Computed values

Within HSE06@PBE, Li3PS4 (I-42m, tetragonal) ([110] axis strained by +2%, remaining dimensions unchanged) is found to have a theoretical band gap of 4.0 eV.